First-principles data

Crystal, Space group, System, Theory, Remark, Result
"oxygen vacancy, amorphous InGaZnO4, 3 K/ps cooling", -, 168-atom sample no. 5, HSE06 (relaxed in HSE06), a learned potential made the glass; not checked against measurements, "migration energy for long-range transport measured from the global-minimum site, charge state +2 1.57 eV"
Si(111) with one H on each top Si atom, -, "etch step (*Si)SiCl3 + HCl(g) → *SiH + SiCl4(g) (HCl breaking the last Si-Si back bond; once the site has reacted with 2 HCl), 1.15 nm² cell", rev-vdW-DF2//r2SCAN+rVV10, not checked against measurements; a better way to the gas may need less; other bonds change too; the product probably lies well above its usual form, desorption energy (E_des) of the gas-phase product 0.34 eV
Ti in place of one Mo atom 2.3 Å below the stepped Mo(321) surface, -, -, BEEF-vdW on rescaled rev-vdW-DF2 geometries, the same calculation in rev-vdW-DF2 missed its lab check on pure metals, E_f(Ti_Mo) with respect to solid Ti and Mo -0.91 eV; segregation energy ΔE_seg referenced to a like site 4.0 Å beneath the surface (negative values favour this site) -0.10 eV
Al at the Σ27 (115)[1-10] symmetric tilt grain boundary in fcc Cu, -, "substituting for Cu, 3.01 solute atoms per nm²", LAK + Landauer transport, the same calculation in r2SCAN missed its lab check on pure metals' clean boundaries; may depend on the cell's size; may not be converged; the boundary changed form in its last relaxation, change in specific resistance relative to the clean grain boundary 0.079 fΩ m²; area-specific resistance 0.203 fΩ m²; mean electron reflection probability 18.6 %; specific Landauer conductance (per unit area) 0.9172 ×10¹⁵ S/m²
antiparallel-stacked HfS2 bilayer in the AbC AcB configuration, -, "at +2% biaxial strain, sites lettered from the bottom, anions in capitals", rev-vdW-DF2 with spin-orbit coupling, not checked against measurements, energy of the valence band top at the Gamma point measured from the vacuum level above -6.540 eV; fraction of the VBM probability density in layer 1 from the bottom 62 %; fraction of the VBM probability density in layer 2 from the bottom 38 %; conduction band minimum at M relative to the top vacuum level -5.273 eV; fraction of the CBM probability density in layer 1 from the bottom 32 %; fraction of the CBM probability density in layer 2 from the bottom 68 %
"Ru(0001)-p(2×2)-O (θ = 1/4, hcp sites)", -, "surface Ru atom (bonded to 9 Ru, and to I of the adsorbate; 1.2 Å below the adsorbate-free surface's top heavy atom; one of 5 alike) beside reacted SiI4 (split into ISi (on O and Ru) and 3 × I (on Ru)), coverage 0.99 per nm²", r2SCAN on r2SCAN+rVV10 geometries, other products may be lower, "Q_Bader of Ru (ground state) 0.03 e; Bader charge on core-ionised Ru, counting the hole's positive charge -0.26 e; CLS_max − CLS_min for Ru 3d5/2 over like atoms (initial state) 0.23 eV"
N on O's site in amorphous In-Ga-Zn oxide (In:Ga:Zn = 10:1:1), -, "at an O site originally bonded to In at 2.09 Å, In at 2.15 Å, In at 2.18 Å, Fermi level at the conduction band minimum, against ½N2 and ½O2", HISS, "a learned potential made the glass; not checked against measurements, and a related check on crystals missed; one site in one model", ΔEf (charge +1) 5.76 eV; ΔEf (charge -1) 4.14 eV
"β-Si3N4(0001) (NH2: 6.0 nm⁻², NH: 6.0 nm⁻²)", -, "etch step (*N)2(*NH)SiH + HF(g) → (*N)2SiHF···*NH2 (HF adding across the Si-N back bond (to *NH)), 1.50 nm² cell", r2SCAN+rVV10, -, Si-F distance at the transition state (a bond that the reaction forms) 2.31 Å; N-H distance at the transition state (a bond that the reaction forms) 1.04 Å; fluorine–hydrogen separation in the transition state for the bond that breaks 1.69 Å; ν_imag(TS) (lower bound) 202 1/cm
alpha-quartz SiO2, No. 154, "Cu_{i}, charge 0, spin 1/2, about C2 symmetry, nucleus: O with 2 Si at 1.61 to 1.62 Å, 3.35 Å from the atom with the most spin, mean of 2 alike", r2SCAN on HSE06 geometries, this charge is never the stable one, oxygen-17 quadrupole coupling constant (QCC) -5.24 MHz; site spin magnetisation (Voronoi-cell integration) 0.011 electrons
gas-phase dissociative electron attachment e⁻ + IrCp(CO)(PH3) → IrCp(PH3)⁻ + CO, -, -, r2SCAN-D4//ωB97X-D3(BJ), not checked against measurements, thermochemical onset at 0 K 2.32 eV
amorphous HfO2 with 6.7 OH per nm², -, "reaction O-H* + HfCp2Me2 → O-Hf(C5H5)2Me* + CH4 (HfCp2Me2 = bis(cyclopentadienyl)dimethylhafnium) at a full inhibitor layer of acetylacetone (enol) (bound by Hacac + OH* → C5H7O2* + H2O; 3.3 per nm²), 1.19 nm² cell, gas at 10 Pa", transition-state theory on optB88-vdW//r2SCAN+rVV10, "not checked against measurements; a surface atom is drawn up, over an unknown barrier; an unconfirmed saddle; one patch of a glass that a learned potential made; with estimated vibrations", "common logarithm of the forward reaction rate coefficient (per second, from the adsorbed state) at 250 °C -8.7"
P21/c monoclinic phase of HfO2 with Al dopants on 12.5% of cation sites and Nb co-dopants on 12.5%, -, "stress-free, one quasi-random Hf24Al4Nb4O64 cell", HSE06 on r2SCAN+rVV10 geometries, not checked against measurements, "highest occupied electronic level measured from that of the polar Pca2_1 structure, with energies lined up at the anions 0.05 eV; ΔE_CBM vs polar Pca21 phase (anion alignment) -0.19 eV"